Simulation summary

formula  space group  functional  result
CdP2 (cadmium diphosphide)  I4122  r2SCAN meta-GGA  11 component of the elastic stiffness tensor in Voigt notation 64.4 GPa; 12 component of the elastic stiffness tensor in Voigt notation 45.4 GPa; 13 component of the elastic stiffness tensor in Voigt notation 37.6 GPa; 33 component of the elastic stiffness tensor in Voigt notation 115 GPa; 44 component of the elastic stiffness tensor in Voigt notation 41.4 GPa; 66 component of the elastic stiffness tensor in Voigt notation 42.5 GPa
Laves phase Bi2K  -  r2SCAN+rVV10  11 component of the elastic stiffness tensor in Voigt notation 45.9 GPa; 12 component of the elastic stiffness tensor in Voigt notation 28.8 GPa; 44 component of the elastic stiffness tensor in Voigt notation 9.7 GPa